Compound; Symmetry; System; Method; Remark; Formation energy per atom [eV/atom]
BaSrCuAsO; P-1, no. 2; -; r2SCAN; -; -1.60
HgZnSeTe; Pmn21; -; PBEsol; -; -0.34
ScGaTa2O8 (scandium gallium tantalum oxide); Cm, no. 8; -; PBEsol; -; -2.88
Ba4Pd2Au intermetallic; R-3m, no. 166; -; r2SCAN-L; doubtful: it includes the strain energy of another functional's geometry; -0.56
C6H7NSe3; P2_1/m, no. 11; -; rVV10; -; 0.07
AuAgPd2In intermetallic; R3m, no. 160; -; OFR2; -; -0.08
Ag2GeSiTe4; Fmm2, no. 42; -; PBEsol; -; 0.02
Ag2CdGeS4; I-42m, no. 121; -; HSE06; -; -0.43
LaEuTi2O6 (lanthanum europium titanium oxide); P4/mmm, no. 123; -; PBEsol; -; -3.34
Rb2MoBr6 (rubidium molybdenum bromide); Fm-3m, no. 225; -; HSE06; -; -1.29
Zr2CoRh intermetallic; Cmmm, no. 65; -; AM05; doubtful: it includes the strain energy of another functional's geometry; -0.51
Si2S3Se; P1, no. 1; P1 order; r2SCAN+D3(BJ); -; -0.73